DFT results

formula  space group  system  theory  remark  result
orthorhombic Cu₃O₄Pd  Pmmm, #47  -  r2SCAN+U  -  formation energy -0.77 eV per atom
tetragonal AlMn₂Pt  I4/mmm, #139  -  r2SCAN  -  largest atom-resolved magnetic moment 3.73 μB; μ_0M_s 0.00 T; magnitude of the spin polarization at the Fermi level 0.00 %; lowest energy among non-FM spin configurations, referenced to FM -88 meV per magnetic atom
Ti2SnO4  P21  -  r2SCAN+U+rVV10  the magnetic order is undecided  largest atom-resolved magnetic moment 0.25 μB; μ_0M_s 0.01 T; magnitude of the spin polarization at the Fermi level 16 %; lowest energy among non-FM spin configurations, referenced to FM 0.0 meV per magnetic atom
trigonal Nb₂O₉V₄  P3̄c1, #165  -  r2SCAN  -  magnetic moment per atom 0.00 μ_B/atom
orthorhombic FeGaGe  Fddd, #70  -  r2SCAN  not an altermagnet  transport spin polarization for the optimal current direction 0.00 %; largest altermagnetic band splitting 0.00 eV; average AM spin splitting 0.000 eV
hexagonal MnP₅Sc₃Ti  P6₃mc, #186  -  r2SCAN+rVV10  -  formation energy -1.35 eV per atom
tetragonal AgHg₂Pu₅  I4/mmm, #139  -  r2SCAN  -  density ρ 13.67 g/cm^3; decomposition energy (negative if stable) -12 meV/atom; energy of cohesion 2.73 eV per atom; electronic density of states at the Fermi level N(EF) 1.63 per eV per atom
CuScO  P-3  -  r2SCAN  -  formation energy -2.12 eV per atom
orthorhombic AlHfMg  Imma, #74  -  r2SCAN  -  mean atomic volume 19.0 Å³ per atom
KBa4B3N6  Im-3m  (100) surface  r2SCAN  -  ionisation energy 1.64 eV
full-Heusler AlFe₂Nb  -  (210) slab, spin polarization neglected  r2SCAN  -  surface formation energy 3.38 J m-2
tetragonal Si₂W₅  P4/mmm, #123  -  r2SCAN  -  formation energy 0.06 eV per atom